Relaxed structures from a DFT study of N on C's site at the C core of the basal 90° Shockley partial in SiC (P63mc)

They can include metastable forms and reference structures, such as a clean host or a free molecule. Learned potentials proposed many of the starting structures, and made any amorphous part.

The defect in the dipole's cell (C447NSi448, charge +1), relaxed in r2SCAN:
896
Lattice="19.5304 -20.1947 -1.4829 17.7455 20.1947 1.5496 0 0 12.3107" pbc="T T T"
C 7.019 -2.98 -0.085
Si 5.336 -2.253 -0.105
C 19.104 -17.969 -0.037
Si 20.901 -17.345 -0.037
C 20.984 -15.451 -0.012
C 15.689 -15.423 -0.016
Si 17.462 -14.802 -0.01
Si 22.775 -14.826 -0.005
C 17.498 -12.907 0.012
C 22.814 -12.921 0.022
Si 15.736 -12.276 0.014
Si 21.041 -12.286 0.02
Si 26.388 -12.313 0.045
C 10.429 -10.412 0.024
C 15.735 -10.394 0.033
C 21.051 -10.39 0.04
Si 13.963 -9.78 0.033
Si 19.272 -9.761 0.041
Si 24.619 -9.747 0.049
C 8.651 -7.945 0.006
Si 10.421 -7.359 0.038
C 31.813 -5.317 0.026
Si 6.934 -4.854 -0.033
Si 28.179 -4.575 0.036
C 33.737 -2.811 -0.009
C 28.169 -2.601 0.001
Si 31.968 -2.15 -0.024
C 26.399 -10.396 0.052
C 13.94 -7.895 0.052
C 19.249 -7.863 0.061
C 24.615 -7.83 0.065
C 29.973 -7.825 0.051
Si 15.699 -7.262 0.061
Si 21.023 -7.231 0.067
Si 26.399 -7.177 0.066
C 10.417 -5.491 0.063
C 15.644 -5.375 0.087
C 20.966 -5.338 0.089
C 26.383 -5.256 0.081
Si 12.138 -4.85 0.085
Si 17.396 -4.728 0.092
Si 22.737 -4.693 0.096
N 12.074 -2.936 0.132
C 17.273 -2.835 0.116
C 22.618 -2.799 0.126
Si 15.489 -2.211 0.126
Si 20.793 -2.186 0.12
Si 26.225 -2.075 0.132
C 20.575 -0.304 0.14
Si 18.772 0.324 0.13
Si 10.306 -2.404 0.156
C 15.256 -0.333 0.154
Si 13.435 0.281 0.2
Si 24.047 0.37 0.196
C 25.841 -0.219 0.301
C 9.916 -0.577 0.445
C 8.322 -0.565 1.091
C 29.621 -0.194 1.302
C 4.443 -2.876 1.446
Si 7.896 -2.393 1.438
Si 2.716 -2.214 1.449
C 2.935 -0.318 1.409
Si 4.76 0.294 1.363
Si 31.412 0.386 1.424
C 4.939 2.184 1.428
Si 6.775 2.77 1.437
Si 18.245 -17.333 1.505
C 23.657 -15.471 1.53
C 18.328 -15.44 1.526
Si 14.833 -14.777 1.527
Si 20.11 -14.812 1.53
C 14.856 -12.892 1.549
Si 7.765 -7.352 1.54
C 7.783 -5.494 1.521
C 30.999 -2.758 1.528
Si 34.671 -2.185 1.523
Si 29.208 -2.05 1.499
C 34.882 -0.291 1.487
Si 36.685 0.333 1.498
C 31.586 2.276 1.497
Si 33.36 2.882 1.51
Si 28.166 3.021 1.525
C 6.82 4.676 1.493
C 28.178 4.87 1.541
Si 29.948 5.451 1.538
Si 10.429 10.439 1.544
C 15.801 12.309 1.53
C 21.101 12.284 1.533
Si 17.585 12.931 1.527
Si 22.871 12.886 1.535
Si 12.242 12.975 1.528
C 17.646 14.824 1.504
C 22.911 14.764 1.51
Si 14.1 15.485 1.502
Si 19.435 15.452 1.499
C 19.558 17.349 1.468
Si 17.812 17.996 1.468
C 20.151 -12.912 1.554
C 25.488 -12.945 1.577
Si 13.091 -12.272 1.551
Si 18.383 -12.283 1.555
Si 23.712 -12.294 1.567
C 13.087 -10.402 1.568
C 18.387 -10.393 1.575
C 23.724 -10.389 1.583
Si 11.312 -9.808 1.566
Si 16.614 -9.766 1.576
Si 21.942 -9.754 1.583
Si 27.291 -9.746 1.594
C 11.301 -7.94 1.577
C 16.587 -7.874 1.597
C 21.927 -7.85 1.602
C 27.296 -7.818 1.601
Si 13.051 -7.301 1.59
Si 18.353 -7.244 1.603
Si 23.707 -7.209 1.607
Si 29.08 -7.17 1.589
C 13.013 -5.403 1.615
C 18.293 -5.355 1.626
C 23.664 -5.31 1.628
C 29.092 -5.235 1.577
Si 9.54 -4.923 1.61
Si 14.758 -4.755 1.628
Si 20.054 -4.714 1.632
Si 30.925 -4.659 1.563
Si 25.445 -4.645 1.631
C 14.632 -2.861 1.647
C 10.509 2.082 1.648
C 21.248 2.229 1.647
C 26.43 2.39 1.638
Si 12.302 2.77 1.647
Si 17.703 2.839 1.641
Si 22.988 2.877 1.646
C 12.236 4.669 1.604
C 17.614 4.725 1.612
C 22.921 4.761 1.611
Si 8.625 5.289 1.561
Si 14.021 5.332 1.604
Si 19.38 5.365 1.608
Si 24.664 5.431 1.596
C 8.636 7.219 1.555
C 13.991 7.238 1.579
C 19.339 7.257 1.584
C 24.643 7.302 1.578
C 29.954 7.322 1.559
Si 12.204 7.865 1.57
Si 17.558 7.879 1.579
Si 22.868 7.894 1.579
Si 28.179 7.921 1.563
C 12.206 9.777 1.55
C 17.55 9.77 1.557
C 22.857 9.767 1.563
Si 15.776 10.407 1.551
Si 21.088 10.396 1.556
Si 26.397 10.381 1.566
C 9.581 -3.09 1.66
C 19.931 -2.821 1.656
C 25.35 -2.745 1.668
Si 12.875 -2.253 1.703
Si 18.127 -2.2 1.657
Si 23.486 -2.156 1.669
C 17.919 -0.316 1.671
C 23.218 -0.278 1.721
Si 16.111 0.312 1.684
Si 21.419 0.339 1.683
C 15.938 2.201 1.651
C 12.572 -0.395 1.753
Si 10.699 0.191 1.895
Si 26.623 0.544 1.883
Si 7.492 0.209 2.749
Si 28.833 0.549 2.806
C 5.626 -0.361 2.872
C 19.104 -17.97 3.041
Si 20.901 -17.345 3.041
Si 6.934 -4.854 3.046
C 7.023 -2.98 2.99
Si 5.338 -2.254 2.971
C 32.238 -0.262 2.976
Si 2.074 0.321 2.957
Si 34.037 0.349 3.02
C 7.686 2.104 2.966
C 2.242 2.213 2.98
C 34.206 2.24 3.046
C 29.008 2.396 3.042
Si 4.054 2.827 2.975
Si 30.767 2.944 3.044
Si 5.929 5.334 3.033
C 14.977 14.841 3.044
C 20.291 14.807 3.043
Si 22.07 15.422 3.04
Si 16.779 15.465 3.039
C 16.898 17.363 3.013
C 20.984 -15.451 3.065
C 15.689 -15.423 3.062
Si 17.462 -14.801 3.068
Si 22.775 -14.826 3.073
C 17.498 -12.906 3.09
C 22.814 -12.921 3.099
Si 15.736 -12.276 3.091
Si 21.041 -12.286 3.098
Si 26.388 -12.313 3.123
C 10.428 -10.413 3.101
C 15.734 -10.393 3.111
C 21.051 -10.39 3.118
C 26.399 -10.396 3.129
Si 13.962 -9.778 3.11
Si 19.272 -9.76 3.119
Si 24.619 -9.747 3.127
C 8.648 -7.951 3.084
C 13.938 -7.892 3.127
C 19.249 -7.863 3.139
C 24.615 -7.83 3.143
C 29.973 -7.825 3.129
Si 10.417 -7.362 3.119
Si 15.697 -7.26 3.138
Si 21.022 -7.231 3.144
Si 26.399 -7.177 3.144
C 10.411 -5.51 3.142
C 31.813 -5.317 3.104
Si 28.179 -4.575 3.114
C 33.737 -2.811 3.069
C 28.169 -2.601 3.079
Si 31.968 -2.15 3.054
Si 9.542 2.696 3.139
C 9.528 4.625 3.118
C 14.934 4.706 3.149
C 25.545 4.833 3.136
C 30.812 4.818 3.071
Si 11.32 5.297 3.133
Si 16.709 5.353 3.146
Si 22.031 5.382 3.146
Si 27.3 5.466 3.091
C 11.31 7.218 3.111
C 16.67 7.25 3.121
C 21.996 7.268 3.122
C 27.295 7.329 3.1
Si 9.53 7.866 3.095
Si 14.884 7.873 3.115
Si 20.219 7.883 3.119
Si 25.519 7.912 3.112
C 9.537 9.788 3.083
C 14.882 9.771 3.093
C 20.208 9.767 3.098
C 25.511 9.775 3.105
Si 13.105 10.417 3.087
Si 18.438 10.403 3.092
Si 23.737 10.385 3.099
C 13.127 12.328 3.069
C 18.458 12.299 3.069
C 23.741 12.26 3.079
Si 14.92 12.944 3.065
Si 20.234 12.918 3.068
C 15.64 -5.373 3.162
C 20.966 -5.338 3.166
C 26.382 -5.256 3.159
Si 12.133 -4.824 3.171
Si 17.392 -4.728 3.168
Si 22.737 -4.692 3.173
C 12.079 -2.938 3.199
C 17.267 -2.835 3.189
C 22.618 -2.799 3.204
Si 10.318 -2.403 3.241
Si 15.477 -2.217 3.204
Si 20.792 -2.186 3.198
Si 26.225 -2.075 3.21
C 15.252 -0.336 3.229
C 20.574 -0.304 3.218
Si 18.771 0.324 3.209
C 13.242 2.161 3.195
C 18.604 2.215 3.184
C 23.866 2.26 3.191
Si 15.019 2.817 3.184
Si 20.358 2.852 3.181
Si 25.57 2.97 3.175
C 20.275 4.737 3.152
Si 13.428 0.273 3.277
Si 24.047 0.37 3.274
C 25.841 -0.219 3.379
C 9.899 -0.574 3.528
C 8.312 -0.559 4.176
C 29.621 -0.194 4.38
Si 4.76 0.294 4.441
C 4.444 -2.876 4.522
Si 7.891 -2.39 4.521
Si 2.716 -2.214 4.526
C 2.935 -0.318 4.486
Si 31.412 0.386 4.501
C 4.939 2.183 4.505
Si 6.776 2.769 4.515
C 19.558 17.349 4.545
Si 17.813 17.995 4.546
C 18.01 19.892 4.519
Si 18.245 -17.333 4.582
C 23.657 -15.471 4.607
C 18.328 -15.441 4.603
Si 14.833 -14.777 4.605
Si 20.11 -14.812 4.608
C 14.856 -12.892 4.627
C 20.15 -12.912 4.632
Si 13.092 -12.272 4.628
Si 18.382 -12.283 4.633
Si 23.712 -12.294 4.644
C 13.088 -10.402 4.645
Si 11.312 -9.808 4.644
Si 7.765 -7.353 4.617
C 7.78 -5.495 4.599
Si 30.925 -4.659 4.64
C 30.999 -2.758 4.606
Si 34.671 -2.185 4.601
Si 29.208 -2.05 4.577
C 34.882 -0.291 4.564
Si 36.685 0.333 4.576
C 31.586 2.276 4.575
Si 33.36 2.882 4.588
Si 28.166 3.021 4.603
C 6.82 4.676 4.57
C 28.179 4.87 4.618
Si 8.626 5.289 4.638
Si 29.948 5.451 4.616
C 8.636 7.219 4.632
C 29.954 7.322 4.636
Si 12.204 7.864 4.647
Si 28.179 7.921 4.64
C 12.206 9.777 4.628
C 17.55 9.77 4.635
C 22.857 9.767 4.64
Si 10.429 10.439 4.621
Si 15.776 10.407 4.628
Si 21.088 10.396 4.634
Si 26.396 10.378 4.644
C 15.801 12.309 4.607
C 21.101 12.284 4.611
Si 17.585 12.931 4.604
Si 22.871 12.886 4.613
Si 12.242 12.975 4.606
C 17.646 14.824 4.582
C 22.911 14.764 4.588
Si 14.1 15.485 4.58
Si 19.436 15.452 4.577
C 25.488 -12.945 4.654
C 18.387 -10.393 4.653
C 23.724 -10.389 4.661
Si 16.613 -9.765 4.654
Si 21.942 -9.754 4.661
Si 27.291 -9.746 4.672
C 11.301 -7.945 4.655
C 16.585 -7.873 4.674
C 21.926 -7.85 4.68
C 27.296 -7.818 4.679
Si 13.052 -7.3 4.672
Si 18.351 -7.243 4.68
Si 23.706 -7.209 4.685
Si 29.08 -7.17 4.667
C 13.018 -5.424 4.698
C 18.291 -5.354 4.703
C 23.663 -5.31 4.706
C 29.092 -5.236 4.654
Si 9.539 -4.92 4.683
Si 14.752 -4.753 4.708
Si 20.053 -4.714 4.709
Si 25.445 -4.645 4.709
C 9.56 -3.089 4.745
C 14.648 -2.86 4.738
C 19.928 -2.821 4.733
C 25.349 -2.745 4.746
Si 18.122 -2.201 4.733
Si 23.485 -2.156 4.747
C 17.916 -0.317 4.748
C 10.509 2.083 4.726
C 15.936 2.199 4.728
C 21.248 2.229 4.725
C 26.43 2.39 4.716
Si 12.302 2.768 4.725
Si 17.701 2.837 4.719
Si 22.987 2.877 4.724
C 12.237 4.668 4.681
C 17.614 4.725 4.69
C 22.921 4.761 4.689
Si 14.021 5.331 4.682
Si 19.379 5.365 4.685
Si 24.663 5.431 4.674
C 13.992 7.237 4.657
C 19.339 7.257 4.661
C 24.643 7.302 4.655
Si 17.558 7.879 4.656
Si 22.868 7.894 4.657
Si 12.87 -2.259 4.762
C 12.575 -0.381 4.841
C 23.217 -0.278 4.799
Si 16.106 0.309 4.761
Si 21.418 0.339 4.761
Si 10.702 0.188 4.97
Si 26.624 0.545 4.961
Si 7.49 0.21 5.826
Si 28.833 0.549 5.884
C 5.623 -0.36 5.951
Si 2.075 0.321 6.034
C 7.685 2.105 6.044
C 19.104 -17.97 6.118
Si 20.901 -17.345 6.118
C 20.984 -15.451 6.143
C 15.689 -15.424 6.14
Si 17.462 -14.802 6.145
Si 6.933 -4.853 6.123
C 7.015 -2.98 6.071
C 33.737 -2.811 6.146
Si 5.334 -2.253 6.051
Si 31.968 -2.15 6.131
C 32.238 -0.262 6.054
Si 34.037 0.349 6.098
C 2.242 2.213 6.057
C 34.206 2.24 6.124
C 29.008 2.396 6.12
Si 4.055 2.827 6.053
Si 30.767 2.944 6.121
C 30.812 4.818 6.149
Si 5.929 5.334 6.111
C 13.127 12.328 6.147
C 18.458 12.299 6.147
Si 14.92 12.944 6.143
Si 20.234 12.918 6.145
C 14.977 14.841 6.122
C 20.291 14.807 6.121
Si 22.07 15.422 6.118
Si 16.779 15.465 6.117
C 16.898 17.363 6.09
Si 22.775 -14.826 6.15
C 17.499 -12.907 6.168
C 22.814 -12.921 6.177
Si 15.736 -12.276 6.169
Si 21.041 -12.286 6.175
Si 26.388 -12.313 6.201
C 10.428 -10.415 6.18
C 15.735 -10.395 6.188
C 21.051 -10.39 6.195
C 26.399 -10.396 6.207
Si 13.963 -9.78 6.189
Si 19.272 -9.76 6.196
Si 24.619 -9.747 6.205
C 8.647 -7.951 6.161
C 13.94 -7.898 6.207
C 19.248 -7.862 6.216
C 24.615 -7.83 6.22
C 29.973 -7.825 6.207
Si 10.418 -7.36 6.194
Si 15.696 -7.26 6.216
Si 21.022 -7.23 6.222
Si 26.399 -7.177 6.222
C 10.412 -5.509 6.218
C 15.642 -5.374 6.242
C 20.965 -5.338 6.244
C 26.383 -5.256 6.236
C 31.813 -5.317 6.182
Si 12.136 -4.822 6.241
Si 17.392 -4.728 6.247
Si 28.179 -4.575 6.191
C 28.169 -2.601 6.156
Si 9.542 2.695 6.216
C 9.528 4.626 6.196
C 14.935 4.708 6.227
C 20.275 4.737 6.229
C 25.545 4.833 6.214
Si 11.32 5.296 6.211
Si 16.71 5.353 6.223
Si 22.03 5.381 6.223
Si 27.3 5.466 6.168
C 11.311 7.218 6.188
C 16.671 7.25 6.199
C 21.995 7.267 6.2
C 27.295 7.328 6.177
Si 9.53 7.866 6.172
Si 14.885 7.872 6.192
Si 20.219 7.883 6.197
Si 25.519 7.912 6.19
C 9.537 9.788 6.161
C 14.882 9.771 6.171
C 20.208 9.767 6.176
C 25.511 9.774 6.184
Si 13.105 10.417 6.164
Si 18.438 10.403 6.17
Si 23.737 10.385 6.176
C 23.739 12.259 6.157
Si 22.736 -4.692 6.251
C 12.082 -2.936 6.289
C 17.272 -2.835 6.272
C 22.616 -2.799 6.281
Si 10.32 -2.406 6.312
Si 15.481 -2.219 6.282
Si 20.789 -2.187 6.276
Si 26.225 -2.075 6.287
C 15.252 -0.336 6.309
C 20.573 -0.304 6.295
Si 18.769 0.323 6.286
C 13.244 2.167 6.278
C 18.603 2.214 6.262
C 23.866 2.26 6.269
Si 15.019 2.818 6.262
Si 20.357 2.851 6.258
Si 25.57 2.97 6.253
Si 13.428 0.278 6.354
Si 24.047 0.37 6.352
C 25.841 -0.219 6.457
C 9.898 -0.575 6.605
C 8.312 -0.558 7.254
C 29.621 -0.194 7.458
Si 4.76 0.294 7.518
C 4.443 -2.876 7.603
Si 7.89 -2.389 7.596
Si 2.716 -2.214 7.605
C 2.935 -0.318 7.565
C 34.882 -0.291 7.642
Si 31.412 0.386 7.579
C 4.939 2.183 7.583
Si 6.776 2.77 7.592
C 6.82 4.676 7.649
C 19.56 17.349 7.623
Si 17.813 17.995 7.623
C 18.01 19.891 7.596
Si 18.245 -17.333 7.66
C 23.657 -15.471 7.685
C 18.328 -15.441 7.681
Si 14.833 -14.777 7.682
Si 20.11 -14.812 7.686
C 14.856 -12.892 7.704
C 20.15 -12.912 7.71
C 25.488 -12.945 7.732
Si 13.092 -12.272 7.706
Si 18.383 -12.283 7.71
Si 23.712 -12.294 7.722
C 13.088 -10.403 7.724
C 18.387 -10.393 7.731
C 23.724 -10.389 7.739
Si 11.312 -9.808 7.721
Si 16.613 -9.765 7.732
Si 21.942 -9.754 7.739
Si 27.291 -9.746 7.749
C 11.301 -7.944 7.733
Si 7.765 -7.352 7.693
Si 13.052 -7.3 7.748
Si 29.08 -7.17 7.745
C 7.78 -5.494 7.676
C 29.092 -5.235 7.732
Si 30.925 -4.659 7.718
C 30.999 -2.758 7.684
Si 34.671 -2.185 7.678
Si 29.208 -2.05 7.655
Si 36.685 0.333 7.653
C 31.586 2.276 7.652
Si 33.36 2.882 7.665
Si 28.166 3.021 7.68
C 28.179 4.87 7.696
Si 8.626 5.289 7.716
Si 29.948 5.451 7.693
C 8.636 7.219 7.71
C 13.992 7.237 7.734
C 19.339 7.257 7.739
C 24.643 7.302 7.733
C 29.954 7.322 7.714
Si 12.204 7.864 7.725
Si 17.558 7.879 7.734
Si 22.868 7.894 7.735
Si 28.179 7.92 7.718
C 12.206 9.777 7.706
C 17.551 9.77 7.712
C 22.856 9.766 7.718
Si 10.429 10.439 7.699
Si 15.776 10.407 7.706
Si 21.088 10.396 7.711
Si 26.396 10.378 7.721
C 15.801 12.309 7.685
C 21.1 12.283 7.689
Si 17.585 12.931 7.682
Si 22.87 12.886 7.69
Si 12.242 12.975 7.683
C 17.646 14.824 7.66
C 22.909 14.763 7.666
Si 14.1 15.485 7.657
Si 19.436 15.452 7.655
C 16.586 -7.873 7.753
C 21.926 -7.85 7.757
C 27.296 -7.818 7.757
Si 18.351 -7.243 7.759
Si 23.706 -7.209 7.763
C 13.018 -5.424 7.776
C 18.291 -5.354 7.782
C 23.663 -5.31 7.783
Si 9.539 -4.919 7.755
Si 14.752 -4.753 7.785
Si 20.052 -4.714 7.788
Si 25.445 -4.645 7.786
C 9.56 -3.087 7.823
C 14.647 -2.86 7.82
C 19.928 -2.821 7.813
C 25.349 -2.745 7.824
Si 12.869 -2.259 7.837
Si 18.122 -2.201 7.813
Si 23.485 -2.156 7.824
C 17.916 -0.317 7.827
Si 16.106 0.309 7.839
Si 21.418 0.339 7.838
C 10.509 2.084 7.803
C 15.936 2.199 7.807
C 21.248 2.229 7.802
C 26.43 2.39 7.794
Si 12.302 2.768 7.804
Si 17.701 2.837 7.797
Si 22.987 2.877 7.801
C 12.237 4.669 7.761
C 17.614 4.724 7.767
C 22.921 4.761 7.766
Si 14.021 5.331 7.759
Si 19.379 5.365 7.763
Si 24.663 5.431 7.752
C 12.574 -0.382 7.922
C 23.217 -0.278 7.876
Si 10.702 0.19 8.043
Si 26.623 0.545 8.038
Si 7.491 0.21 8.901
C 5.624 -0.36 9.029
Si 28.833 0.549 8.961
Si 5.337 -2.253 9.13
C 32.238 -0.262 9.131
Si 2.074 0.321 9.112
C 7.685 2.105 9.122
C 2.242 2.213 9.135
Si 4.055 2.827 9.13
C 19.104 -17.97 9.196
Si 20.901 -17.345 9.196
C 20.984 -15.451 9.221
C 15.689 -15.423 9.217
Si 17.462 -14.802 9.223
Si 22.775 -14.826 9.228
C 17.498 -12.907 9.245
Si 15.736 -12.276 9.247
C 8.648 -7.95 9.238
Si 6.934 -4.853 9.199
C 7.021 -2.979 9.152
C 33.737 -2.811 9.224
C 28.169 -2.601 9.234
Si 31.968 -2.15 9.209
Si 34.037 0.349 9.176
C 34.206 2.24 9.202
C 29.008 2.396 9.197
Si 30.767 2.944 9.199
C 30.812 4.818 9.227
Si 5.929 5.334 9.188
Si 27.3 5.466 9.246
Si 9.53 7.866 9.25
C 9.537 9.788 9.238
C 14.882 9.771 9.248
Si 13.105 10.417 9.242
Si 18.438 10.403 9.247
C 13.127 12.328 9.225
C 18.458 12.299 9.225
C 23.739 12.259 9.234
Si 14.92 12.944 9.22
Si 20.234 12.918 9.223
C 14.977 14.841 9.2
C 20.291 14.807 9.199
Si 22.07 15.422 9.196
Si 16.779 15.465 9.195
C 16.898 17.363 9.168
C 22.814 -12.921 9.255
Si 21.041 -12.286 9.253
Si 26.388 -12.313 9.278
C 10.428 -10.413 9.257
C 15.734 -10.394 9.266
C 21.051 -10.39 9.273
C 26.399 -10.396 9.285
Si 13.962 -9.779 9.267
Si 19.272 -9.76 9.274
Si 24.619 -9.747 9.282
C 13.938 -7.894 9.287
C 19.249 -7.863 9.294
C 24.615 -7.83 9.298
C 29.973 -7.825 9.284
Si 10.418 -7.36 9.269
Si 15.697 -7.26 9.295
Si 21.022 -7.231 9.3
Si 26.399 -7.177 9.299
C 10.412 -5.507 9.294
C 15.641 -5.373 9.321
C 20.966 -5.338 9.322
C 26.382 -5.256 9.314
C 31.813 -5.317 9.26
Si 12.134 -4.824 9.312
Si 17.392 -4.728 9.326
Si 22.737 -4.692 9.329
Si 28.179 -4.575 9.269
C 18.605 2.214 9.339
C 23.866 2.26 9.346
Si 9.541 2.695 9.292
Si 15.019 2.817 9.341
Si 20.358 2.852 9.336
Si 25.57 2.97 9.331
C 9.528 4.625 9.274
C 14.934 4.706 9.305
C 20.275 4.737 9.307
C 25.545 4.833 9.291
Si 11.32 5.297 9.289
Si 16.709 5.353 9.301
Si 22.031 5.382 9.301
C 11.31 7.219 9.266
C 16.67 7.25 9.276
C 21.996 7.268 9.278
C 27.295 7.328 9.255
Si 14.885 7.873 9.27
Si 20.219 7.883 9.274
Si 25.519 7.912 9.268
C 20.208 9.767 9.254
C 25.511 9.774 9.262
Si 23.737 10.385 9.254
C 12.08 -2.938 9.38
C 17.267 -2.836 9.355
C 22.618 -2.799 9.359
Si 10.318 -2.399 9.381
Si 15.476 -2.218 9.36
Si 20.792 -2.187 9.353
Si 26.225 -2.075 9.365
C 15.251 -0.337 9.39
C 20.574 -0.304 9.373
Si 13.427 0.272 9.431
Si 18.771 0.324 9.363
Si 24.047 0.37 9.429
C 13.242 2.161 9.361
C 25.841 -0.219 9.534
C 9.9 -0.572 9.68
C 8.314 -0.557 10.332
C 29.621 -0.194 10.535
C 2.935 -0.318 10.643
Si 4.76 0.294 10.596
Si 18.245 -17.333 10.738
C 4.442 -2.875 10.68
Si 7.895 -2.387 10.677
Si 2.715 -2.213 10.682
Si 29.208 -2.05 10.732
C 34.882 -0.291 10.72
Si 36.685 0.333 10.731
Si 31.412 0.386 10.657
C 4.939 2.183 10.661
C 31.586 2.276 10.73
Si 6.776 2.77 10.67
Si 33.36 2.882 10.743
C 6.82 4.676 10.726
C 17.646 14.824 10.738
C 22.911 14.764 10.744
Si 14.1 15.485 10.735
Si 19.436 15.452 10.733
C 19.558 17.349 10.701
Si 17.813 17.996 10.701
C 18.01 19.892 10.674
C 23.657 -15.471 10.763
C 18.328 -15.44 10.759
Si 14.833 -14.777 10.76
Si 20.11 -14.812 10.763
C 14.856 -12.892 10.782
C 20.151 -12.912 10.787
C 25.488 -12.945 10.81
Si 13.091 -12.272 10.784
Si 18.383 -12.283 10.788
Si 23.712 -12.294 10.8
C 13.087 -10.402 10.801
C 18.387 -10.393 10.808
C 23.724 -10.389 10.816
Si 11.312 -9.808 10.799
Si 16.614 -9.766 10.809
Si 21.942 -9.754 10.816
Si 27.291 -9.746 10.827
C 11.301 -7.94 10.811
C 16.587 -7.874 10.83
C 21.927 -7.85 10.835
C 27.296 -7.818 10.834
Si 7.766 -7.351 10.77
Si 13.051 -7.301 10.828
Si 18.353 -7.244 10.836
Si 23.707 -7.209 10.84
Si 29.08 -7.17 10.822
C 7.783 -5.491 10.754
C 29.092 -5.235 10.809
Si 9.541 -4.919 10.829
Si 30.925 -4.659 10.795
C 30.999 -2.758 10.761
Si 34.671 -2.185 10.756
Si 28.166 3.021 10.758
C 12.237 4.67 10.838
C 17.614 4.725 10.845
C 22.921 4.761 10.844
C 28.178 4.87 10.774
Si 8.625 5.289 10.793
Si 14.021 5.332 10.837
Si 19.38 5.365 10.841
Si 24.664 5.431 10.829
Si 29.948 5.451 10.771
C 8.636 7.219 10.788
C 13.991 7.238 10.812
C 19.339 7.257 10.817
C 24.643 7.302 10.811
C 29.954 7.322 10.792
Si 12.204 7.865 10.803
Si 17.558 7.879 10.812
Si 22.869 7.894 10.813
Si 28.179 7.921 10.796
C 12.206 9.777 10.784
C 17.55 9.77 10.79
C 22.857 9.767 10.796
Si 10.429 10.439 10.776
Si 15.776 10.407 10.784
Si 21.088 10.396 10.789
Si 26.396 10.379 10.799
C 15.801 12.309 10.763
C 21.101 12.284 10.767
Si 17.585 12.931 10.76
Si 22.871 12.887 10.767
Si 12.242 12.975 10.761
C 13.014 -5.406 10.859
C 18.293 -5.355 10.86
C 23.664 -5.31 10.861
Si 14.758 -4.756 10.865
Si 20.054 -4.714 10.865
Si 25.445 -4.645 10.864
C 9.582 -3.083 10.906
C 14.631 -2.863 10.913
C 19.93 -2.821 10.89
C 25.35 -2.745 10.901
Si 12.872 -2.258 10.901
Si 18.126 -2.2 10.89
Si 23.486 -2.156 10.902
C 17.919 -0.316 10.904
Si 16.111 0.312 10.916
Si 21.419 0.339 10.916
C 10.51 2.083 10.883
C 15.938 2.2 10.884
C 21.248 2.229 10.88
C 26.43 2.39 10.871
Si 12.303 2.771 10.882
Si 17.703 2.839 10.874
Si 22.988 2.877 10.879
C 12.567 -0.404 11.016
C 23.218 -0.278 10.954
Si 10.698 0.191 11.121
Si 26.623 0.545 11.116
Si 7.492 0.21 11.979
Si 28.833 0.548 12.039
C 5.626 -0.36 12.107
C 32.238 -0.262 12.209
Si 2.074 0.322 12.19
C 7.686 2.104 12.2
C 2.242 2.213 12.213
Si 4.054 2.827 12.208
C 16.898 17.363 12.246
Si 34.037 0.349 12.253
C 34.206 2.24 12.279
C 29.008 2.396 12.275
Si 30.767 2.944 12.277
C 30.812 4.818 12.305
Si 5.929 5.334 12.266
Si 27.3 5.467 12.324
C 11.31 7.219 12.344
C 27.295 7.329 12.333
Si 9.53 7.867 12.328
Si 14.885 7.873 12.348
Si 25.519 7.913 12.346
C 9.537 9.788 12.316
C 14.882 9.771 12.326
C 20.208 9.767 12.331
C 25.512 9.776 12.34
Si 13.105 10.417 12.32
Si 18.438 10.403 12.325
Si 23.737 10.386 12.332
C 13.127 12.328 12.302
C 18.458 12.299 12.303
C 23.741 12.261 12.312
Si 14.92 12.945 12.298
Si 20.234 12.918 12.301
C 14.977 14.841 12.277
C 20.291 14.807 12.277
Si 22.07 15.422 12.273
Si 16.779 15.465 12.272
C 13.245 2.165 12.432
C 18.605 2.215 12.417
C 23.866 2.26 12.424
Si 9.541 2.696 12.372
Si 15.022 2.819 12.417
Si 20.358 2.852 12.414
Si 25.57 2.97 12.408
C 9.528 4.625 12.351
C 14.935 4.708 12.382
C 20.275 4.737 12.385
C 25.545 4.833 12.369
Si 11.32 5.298 12.366
Si 16.71 5.353 12.379
Si 22.031 5.382 12.379
C 16.671 7.251 12.354
C 21.996 7.268 12.355
Si 20.219 7.883 12.352
C 18.009 19.892 13.752
